Calculated properties

crystal  case  theory  remark  result
antimonselite (antimony selenide)  Be atom occupying a Sb lattice site (Be_{Sb}), at the 4c position, 6 × Se at ⟨d⟩ = 2.95 Å  hybrid DFT (HSE06)  -  nearest-neighbor Be-Se distance (charge state +1) 2.20 Å; Be displacement from the ideal lattice site, charge state +1 0.80 Å; nearest-neighbor Be-Se distance (charge state -1) 2.14 Å; Be displacement from the ideal lattice site, charge state -1 1.19 Å
monoclinic zirconia  pair made of the O self-interstitial and a Ta atom occupying a Zr lattice site (O_{i}–Ta_{Zr}), defect charge of -1  DFT (r2SCAN)  such values missed their lab check  O 1s binding energy shift relative to defect-free bulk in the initial-state approximation (single atom 1.0 Å from the defect centre) -0.61 eV; O 1s binding energy shift relative to defect-free bulk in the initial-state approximation (single atom 1.9 Å from the defect centre) -0.21 eV; O 1s binding energy shift relative to defect-free bulk in the initial-state approximation (single atom 2.0 Å from the defect centre) -0.08 eV; O 1s binding energy shift relative to defect-free bulk in the initial-state approximation (single atom 2.1 Å from the defect centre) -0.22 eV; O 1s binding energy shift relative to defect-free bulk in the initial-state approximation (single atom 2.4 Å from the defect centre) 0.01 eV; O 1s binding energy shift relative to defect-free bulk in the initial-state approximation (single atom 2.5 Å from the defect centre) 0.18 eV
W(110)/wz-Al0.67Sc0.33N(0001)/W(110) heterostructure under short-circuit conditions  8 cation planes thick, ordered alloy with zigzag chains of the rarer cation, bcc W strained to fit the film, abrupt single-domain model, with 1/3 N removed for each outermost cation at its top interface, polarized away from the top interface  PBEsol on r²SCAN+rVV10 geometries  not checked against measurements  Ez in the film (+z along the out-of-plane polarization) 2.7 MV/cm
a-InGaZnO (In:Ga:Zn = 1:4:1)  O atom (bonded to 1 In and 2 Ga; 2.54 Å from the defect) at an O vacancy (charge +2; the missing O was bonded to 2 Ga and 1 Zn; nearest metals Ga at 2.1 Å, Ga at 2.4 Å, Ga at 2.8 Å, Ga at 3.0 Å and Zn at 3.2 Å)  DFT (r2SCAN)  not checked against measurements; a learned potential made the glass; without the cell's charged background, about 0.2 eV higher per unit of positive charge; with the core hole its sign may differ  O 1s binding energy shift in the initial-state approximation, relative to the O mean in the pristine film 0.62 eV; initial-state chemical shift of the O 1s XPS binding energy from the same atom's defect-free value 0.61 eV